Simulation summary

With RPBE on r2SCAN+rVV10 geometries, we obtain for single Sb atom on freestanding 1H-WSe2 monolayer with an Se divacancy formed by removing the top and bottom Se atoms of one column (remark: the same calculation in r2SCAN+rVV10 missed its lab check) an adsorption energy at the most stable site, relative to the isolated atom (positive = bound) of 1.89 eV, a relative energy of the permeation transition state (reference: isolated atom) of 0.95 eV, an energy relative to an adatom on the pristine sheet at its deepest site of -1.97 eV and an energy of the penetration transition state referenced to the adatom on the pristine sheet of 0.87 eV.
With r2SCAN+rVV10, we obtain for Sc/1T-ZrS2 monolayer with one upper-face S monovacancy (one Sc atom, no substrate) (remark: this method missed its lab check) an adsorption energy at the most stable site, relative to the isolated atom (positive = bound) of 4.94 eV, a ΔE at the most stable site vs. bulk Sc of -0.75 eV and an energy relative to an adatom on the pristine sheet at its deepest site of -0.12 eV.
Calculations on the Mn_Al-H_i pair in cubic Al (aluminum) in Fm-3m (periodic simulation cell of 108 sites) with DFT-r2SCAN (remark: not checked against measurements; the functionals find different magnetic states) yield an E_b of the most stable configuration found (E_b > 0 for attraction) of 0.100 eV.
With RPBE on r2SCAN+rVV10 geometries, we obtain for single Co atom on freestanding pristine monolayer SnS2 in the 1T phase (remark: the same calculation in r2SCAN+rVV10 missed its lab check) an adsorption energy at the most stable site, relative to the isolated atom (positive = bound) of 3.64 eV and a relative energy of the permeation transition state (reference: isolated atom) of -1.56 eV.
Calculations on one Hf atom on free-standing monolayer 1H-WS2 with a vacancy of one W and all its six S neighbours with HSE06+rVV10 on r2SCAN+rVV10 geometries (remark: the same calculation in r2SCAN+rVV10 missed its lab check; the empty opening is metastable) yield an adsorption energy at the most stable site, relative to the isolated atom (positive = bound) of 9.41 eV, a relative energy of the permeation transition state (reference: isolated atom) of -9.20 eV, an energy relative to an adatom on the pristine sheet at its deepest site of -7.42 eV and an energy of the penetration transition state referenced to the adatom on the pristine sheet of -7.21 eV.
Calculations on single Nb atom on freestanding 1H-WSe2 monolayer with an Se divacancy formed by removing the top and bottom Se atoms of one column with HSE06+rVV10 on r2SCAN+rVV10 geometries (remark: the same calculation in r2SCAN+rVV10 missed its lab check) yield an adsorption energy at the most stable site, relative to the isolated atom (positive = bound) of 5.26 eV, a relative energy of the permeation transition state (reference: isolated atom) of -3.29 eV, an energy relative to an adatom on the pristine sheet at its deepest site of -3.50 eV and an energy of the penetration transition state referenced to the adatom on the pristine sheet of -1.52 eV.
Calculations on one Cu atom on free-standing monolayer 1T-TiS2 with two S vacancies, one in each face and as close as they can be with HSE06+rVV10 on r2SCAN+rVV10 geometries (remark: the same calculation in r2SCAN+rVV10 missed its lab check; includes a lasting relaxation of the sheet; the empty opening is metastable) yield an adsorption energy at the most stable site, relative to the isolated atom (positive = bound) of 3.17 eV, a relative energy of the permeation transition state (reference: isolated atom) of -2.32 eV, an energy relative to an adatom on the pristine sheet at its deepest site of -0.33 eV and an energy of the penetration transition state referenced to the adatom on the pristine sheet of 0.52 eV.
Calculations on In adatom on a free-standing h-BN monolayer with a 21.8° 5-7 grain boundary with N-N bonds with rev-vdW-DF2 on r2SCAN+rVV10 geometries (remark: the same calculation in r2SCAN+rVV10 missed its lab check) yield an adsorption energy at the most stable site, relative to the isolated atom (positive = bound) of 0.57 eV, a relative energy of the permeation transition state (reference: isolated atom) of 3.84 eV, an energy relative to an adatom on the pristine sheet at its deepest site of -0.28 eV and an energy of the penetration transition state referenced to the adatom on the pristine sheet of 4.13 eV.
Calculations on one Mo atom adsorbed on 6% biaxially tensile-strained free-standing pristine monolayer h-BN with RPBE on r2SCAN+rVV10 geometries (remark: the same calculation in r2SCAN+rVV10 missed its lab check) yield an adsorption energy at the most stable site, relative to the isolated atom (positive = bound) of -0.10 eV and a relative energy of the permeation transition state (reference: isolated atom) of 3.52 eV.
Calculations on W adatom on free-standing 1H-phase MoS2 monolayer under 6% biaxial tension with a top-face and a bottom-face S vacancy placed as close as possible with r2SCAN+rVV10 (remark: this method missed its lab check) yield an adsorption energy at the most stable site, relative to the isolated atom (positive = bound) of 7.13 eV, a relative energy of the permeation transition state (reference: isolated atom) of -5.90 eV, a ΔE at the most stable site vs. bulk W of 1.23 eV, an energy change on moving one W atom from the bulk to the transition state for crossing the sheet of 2.46 eV, an energy relative to an adatom on the pristine sheet at its deepest site of -1.40 eV and an energy of the penetration transition state referenced to the adatom on the pristine sheet of -0.18 eV.
With RPBE on rev-vdW-DF2 geometries, we obtain for one Fe atom on free-standing monolayer 1H-NbS2 with one S vacancy in the upper face (remark: the same calculation in r2SCAN+rVV10 missed its lab check) an adsorption energy at the most stable site, relative to the isolated atom (positive = bound) of 3.60 eV, a relative energy of the permeation transition state (reference: isolated atom) of -1.58 eV, an energy relative to an adatom on the pristine sheet at its deepest site of 0.33 eV and an energy of the penetration transition state referenced to the adatom on the pristine sheet of 2.34 eV.
With HSE06+rVV10 on r2SCAN+rVV10 geometries, we obtain for a single Al adatom on free-standing pristine monolayer 1H-MoS2 under 4% biaxial tensile strain (remark: the same calculation in r2SCAN+rVV10 missed its lab check) an adsorption energy at the most stable site, relative to the isolated atom (positive = bound) of 2.37 eV and a relative energy of the permeation transition state (reference: isolated atom) of -0.69 eV.
Calculations on Pd/1T-SnS2 monolayer with one upper-face S monovacancy (one Pd atom, no substrate) with r2SCAN+rVV10 (remark: this method missed its lab check) yield an adsorption energy at the most stable site, relative to the isolated atom (positive = bound) of 4.73 eV, a relative energy of the permeation transition state (reference: isolated atom) of -3.20 eV, a ΔE at the most stable site vs. bulk Pd of -0.29 eV, an energy change on moving one Pd atom from the bulk to the transition state for crossing the sheet of 1.24 eV, an energy relative to an adatom on the pristine sheet at its deepest site of -1.14 eV and an energy of the penetration transition state referenced to the adatom on the pristine sheet of 0.39 eV.
Calculations on isolated Bi atom on free-standing monolayer octahedral (1T) PtSe2 with one Pt site vacant with HSE06+rVV10 on r2SCAN+rVV10 geometries (remark: the same calculation in r2SCAN+rVV10 missed its lab check; a much deeper state that heals the lattice may be missing) yield an adsorption energy at the most stable site, relative to the isolated atom (positive = bound) of 3.79 eV and an energy relative to an adatom on the pristine sheet at its deepest site of -2.76 eV.
With RPBE on r2SCAN+rVV10 geometries, we obtain for one Pb atom on suspended single-layer 1H-MoS2 containing one Mo vacancy (remark: the same calculation in r2SCAN+rVV10 missed its lab check) an adsorption energy at the most stable site, relative to the isolated atom (positive = bound) of 3.10 eV, a relative energy of the permeation transition state (reference: isolated atom) of -1.68 eV, an energy relative to an adatom on the pristine sheet at its deepest site of -2.51 eV and an energy of the penetration transition state referenced to the adatom on the pristine sheet of -1.08 eV.
With rev-vdW-DF2 on r2SCAN+rVV10 geometries, we obtain for one manganese atom on free-standing graphene with a six-atom hole (one ring) whose 6 rim atoms each carry one hydrogen atom (remark: the same calculation in r2SCAN+rVV10 missed its lab check) an adsorption energy at the most stable site, relative to the isolated atom (positive = bound) of 0.62 eV, a relative energy of the permeation transition state (reference: isolated atom) of 0.48 eV, an energy relative to an adatom on the pristine sheet at its deepest site of -0.43 eV and an energy of the penetration transition state referenced to the adatom on the pristine sheet of 0.67 eV.
Calculations on one Rh atom on a perfect, vacancy-free 1H-WS2 ML sheet (freestanding) with rev-vdW-DF2 on r2SCAN+rVV10 geometries (remark: the same calculation in r2SCAN+rVV10 missed its lab check) yield an adsorption energy at the most stable site, relative to the isolated atom (positive = bound) of 2.99 eV and a relative energy of the permeation transition state (reference: isolated atom) of 1.64 eV.
Calculations on the Si_Cu-C_i pair in cubic Cu (copper) in Fm-3m (supercell of 108 sites, pair distance 3.29 Å, 3 shared host neighbours, C with 6 neighbouring Cu) with PBEsol on rescaled r2SCAN geometries (remark: not checked against measurements) yield an E_b (positive if bound) of -0.121 eV.
Calculations on one Hf atom on a perfect, vacancy-free 1H-TaS2 ML sheet (freestanding) with r2SCAN+rVV10 on rev-vdW-DF2 geometries (remark: this method missed its lab check; noisy, as this method makes the sheet falsely magnetic) yield an adsorption energy at the most stable site, relative to the isolated atom (positive = bound) of 7.02 eV and a relative energy of the permeation transition state (reference: isolated atom) of -3.27 eV.
Calculations on isolated Li atom on free-standing monolayer octahedral (1T) PtSe2 with one Pt site vacant with HSE06+rVV10 on r2SCAN+rVV10 geometries (remark: the same calculation in r2SCAN+rVV10 missed its lab check; a much deeper state that heals the lattice may be missing; a lower state that displaces an atom of the sheet isn't counted) yield an adsorption energy at the most stable site, relative to the isolated atom (positive = bound) of 2.93 eV and an energy relative to an adatom on the pristine sheet at its deepest site of -0.93 eV.
With RPBE on rescaled r2SCAN geometries, we obtain for the Al_Ir-H_i pair in cubic Ir (iridium) in Fm-3m (supercell of 108 sites, pair distance 1.83 Å, 3 shared host neighbours, H with 3 neighbouring Ir) (remark: not checked against measurements) an E_b (positive if bound) of -0.084 eV.
Calculations on one Cu atom on free-standing monolayer 1H-MoS2 with one S vacancy in the top face, under 4% biaxial tensile strain with rev-vdW-DF2 on r2SCAN+rVV10 geometries (remark: the same calculation in r2SCAN+rVV10 missed its lab check) yield an adsorption energy at the most stable site, relative to the isolated atom (positive = bound) of 3.21 eV and an energy relative to an adatom on the pristine sheet at its deepest site of -1.50 eV.
With r2SCAN+rVV10, we obtain for isolated Mo atom on a suspended pristine InSe monolayer (remark: this method missed its lab check) an adsorption energy at the most stable site, relative to the isolated atom (positive = bound) of 2.49 eV and a ΔE at the most stable site vs. bulk Mo of 3.50 eV.
Calculations on one Ag atom on free-standing graphene with a four-atom vacancy (one C plus its three nearest neighbours removed) whose 6 rim atoms each carry one H with r2SCAN+rVV10 (remark: this method missed its lab check) yield an adsorption energy at the most stable site, relative to the isolated atom (positive = bound) of 0.81 eV, a relative energy of the permeation transition state (reference: isolated atom) of 0.12 eV, a ΔE at the most stable site vs. bulk Ag of 2.35 eV, an energy change on moving one Ag atom from the bulk to the transition state for crossing the sheet of 3.29 eV, an energy relative to an adatom on the pristine sheet at its deepest site of -0.54 eV and an energy of the penetration transition state referenced to the adatom on the pristine sheet of 0.40 eV.
With r2SCAN+rVV10, we obtain for single K atom on free-standing monolayer 1H-WSe2 with a V_WSe6 vacancy complex (one W and its six Se neighbours missing) (remark: this method missed its lab check; the empty opening is metastable) an adsorption energy at the most stable site, relative to the isolated atom (positive = bound) of 3.52 eV, a relative energy of the permeation transition state (reference: isolated atom) of -2.66 eV, a ΔE at the most stable site vs. bulk K of -2.60 eV, an energy change on moving one K atom from the bulk to the transition state for crossing the sheet of -1.74 eV, an energy relative to an adatom on the pristine sheet at its deepest site of -2.30 eV and an energy of the penetration transition state referenced to the adatom on the pristine sheet of -1.44 eV.
Calculations on Ti single atom on suspended monolayer h-BN with a single V_B defect with RPBE on r2SCAN+rVV10 geometries (remark: the same calculation in r2SCAN+rVV10 missed its lab check) yield an adsorption energy at the most stable site, relative to the isolated atom (positive = bound) of 11.07 eV, a relative energy of the permeation transition state (reference: isolated atom) of -9.88 eV, an energy relative to an adatom on the pristine sheet at its deepest site of -10.70 eV and an energy of the penetration transition state referenced to the adatom on the pristine sheet of -9.51 eV.
With HSE06+rVV10 on r2SCAN+rVV10 geometries, we obtain for Ti adatom on free-standing graphene with a divacancy having 4 edge C atoms substituted by N (remark: the same calculation in r2SCAN+rVV10 missed its lab check) an adsorption energy at the most stable site, relative to the isolated atom (positive = bound) of 8.01 eV, a relative energy of the permeation transition state (reference: isolated atom) of -7.82 eV, an energy relative to an adatom on the pristine sheet at its deepest site of -6.67 eV and an energy of the penetration transition state referenced to the adatom on the pristine sheet of -6.48 eV.
Calculations on single magnesium adatom on a suspended hexagonal SiO2 bilayer without defects with HSE06+rVV10 on r2SCAN+rVV10 geometries (remark: the same calculation in r2SCAN+rVV10 missed its lab check) yield an adsorption energy at the most stable site, relative to the isolated atom (positive = bound) of 0.13 eV and a relative energy of the permeation transition state (reference: isolated atom) of 1.19 eV.
Calculations on Cu/1T-ZrS2 monolayer with one upper-face S monovacancy (one Cu atom, no substrate) with HSE06+rVV10 on r2SCAN+rVV10 geometries (remark: the same calculation in r2SCAN+rVV10 missed its lab check) yield an adsorption energy at the most stable site, relative to the isolated atom (positive = bound) of 2.97 eV, a relative energy of the permeation transition state (reference: isolated atom) of -1.47 eV, an energy relative to an adatom on the pristine sheet at its deepest site of -0.27 eV and an energy of the penetration transition state referenced to the adatom on the pristine sheet of 1.23 eV.
With HSE06+rVV10 on r2SCAN+rVV10 geometries, we obtain for InSe monolayer, free-standing, with one top-side Se point vacancy and one Ag atom (remark: the same calculation in r2SCAN+rVV10 missed its lab check) an adsorption energy at the most stable site, relative to the isolated atom (positive = bound) of 1.90 eV, a relative energy of the permeation transition state (reference: isolated atom) of -0.55 eV, an energy relative to an adatom on the pristine sheet at its deepest site of -1.14 eV and an energy of the penetration transition state referenced to the adatom on the pristine sheet of 0.21 eV.
With rev-vdW-DF2 on r2SCAN+rVV10 geometries, we obtain for isolated Ru atom on a suspended pristine GaS monolayer (remark: the same calculation in r2SCAN+rVV10 missed its lab check) an adsorption energy at the most stable site, relative to the isolated atom (positive = bound) of 5.29 eV.
Calculations on Cs on free-standing divacancy graphene with r2SCAN+rVV10 (remark: this method missed its lab check) yield an adsorption energy at the most stable site, relative to the isolated atom (positive = bound) of 2.64 eV, a relative energy of the permeation transition state (reference: isolated atom) of 5.40 eV, a ΔE at the most stable site vs. bulk Cs of -1.87 eV, an energy change on moving one Cs atom from the bulk to the transition state for crossing the sheet of 6.18 eV, an energy relative to an adatom on the pristine sheet at its deepest site of -0.90 eV and an energy of the penetration transition state referenced to the adatom on the pristine sheet of 7.15 eV.